Calculated properties

Q: What does LAK on r2SCAN geometries give for an In atom (bonded to 5 O; 3.79 Å from the defect) at an O vacancy holding two H (charge +2; as one H on metal and a hydroxyl; the missing O was bonded to 2 In and 1 Zn; nearest metals In at 2.0 Å, In at 2.3 Å, Zn at 2.7 Å, Ga at 3.4 Å and Ga at 3.6 Å) in amorphous InGaZnO4 (remark: such values missed their lab check, which had only other elements; a learned potential made the glass; the structure isn't a minimum in HSE06)?
A: The indium-115 quadrupolar coupling C_Q is 214 MHz.

Task: estimate the harmonic transition-state theory on RPBE//rev-vdW-DF2 result for the CH3C(CH3)N* + O* → CH3C(CH2)N* + OH* step on the (0001) surface of Co.
Answer: log10 of the forward rate constant in site⁻¹ s⁻¹ at 200 °C and unit coverages 2.9, log10 of the forward rate constant in site⁻¹ s⁻¹ at 300 °C and unit coverages 4.6, log10 of the forward rate constant in site⁻¹ s⁻¹ at 400 °C and unit coverages 5.8 and log10 of the reverse reaction rate per site in s⁻¹ at unit coverages and 300 °C 9.0

Task: estimate the scalar-relativistic r2SCAN result for the isolated neutral F–Ti diatomic system (Φ = V/V_C, with V_C the bare-nucleus Coulomb repulsion, lowest electronic state found) (remark: not checked against measurements; r2SCAN's free Ti atom has a configuration that isn't the lowest in CCSD(T)).
Answer: ratio of the interatomic potential to the unscreened nuclear Coulomb repulsion at 0.7 Å 0.0334, ratio of the interatomic potential to the unscreened nuclear Coulomb repulsion at 0.8 Å 0.0219, ratio of the interatomic potential to the unscreened nuclear Coulomb repulsion at 0.9 Å 0.0146, ratio of the interatomic potential to the unscreened nuclear Coulomb repulsion at 1 Å 0.00953, ratio of the interatomic potential to the unscreened nuclear Coulomb repulsion at 1.1 Å 0.00568 and ratio of the interatomic potential to the unscreened nuclear Coulomb repulsion at 1.2 Å 0.00266

Task: estimate the ωB97X-D3(BJ) result for gaseous CrO⁻ (sextet, anion of: chromium monoxide) (remark: a ground state's spin is unsure).
Answer: chromium–oxygen distance 1.665 angstrom

Task: estimate the r2SCAN on r2SCAN+rVV10 geometries result for the adsorbed product of the step O-Hf(NEtMe)2(OH)* + H2O → O-Hf(NEtMe)(OH)2* + HNEtMe (earlier: Hf(NEtMe)4 binds at O-H and loses NEtMe as HNEtMe, then H2O replaces the grafted group's NEtMe with OH, releasing HNEtMe) on low-cristobalite SiO2 (101) facet terminated by single silanols at 4.9/nm² (adsorbed at an areal density of 0.61/nm²) (remark: the product may have lower forms).
Answer: E_vac(with adsorbate) − E_vac(without adsorbate) -0.56 eV

Task: estimate the r²SCAN result for an In atom (bonded to 6 O; 2.64 Å from the defect) at interstitial H (charge +1; as a hydroxyl; nearest metals In at 2.6 Å, In at 2.6 Å, Ga at 2.7 Å, In at 3.1 Å and Zn at 3.2 Å) in amorphous In-Ga-Zn-O (In:Ga:Zn = 10:1:1) (remark: not checked against measurements; a learned potential made the glass; without the cell's charged background, about 0.2 eV higher per unit of positive charge; with the core hole its sign may differ).
Answer: initial-state In 1s binding energy relative to the average for indium in the defect-free film -0.22 eV and initial-state contribution to the In 1s binding energy shift, referenced to the same atom with no defect present -0.08 eV

Q: What does HSE give for an As atom occupying a Si lattice site in beta-silicon nitride [P63/m, no. 176] (lowest formation energy configuration for each q) (remark: not checked against measurements)?
A: The (-1/-3) level relative to the valence band maximum is 4.92 eV, the pressure coefficient of ε(-1/-3) − E_V is 13 meV/GPa and the pressure derivative of the (-1/-3) level depth below the conduction-band minimum is 1 meV/GPa.

Q: What does ωB97X-D3(BJ) give for the gas-phase silylation Pt(MeCp)(CH3)3 + SiH4 → Pt(SiH3)(CH3)3 + MeCpH (MeCpH: 1-methylcyclopentadiene) (remark: a species has a lower, rearranged form)?
A: The ΔS_rxn at 298 K and 1 bar is 50.8 J/(mol K) and the ZPE contribution to the enthalpy of reaction is 4.2 kJ mol⁻¹.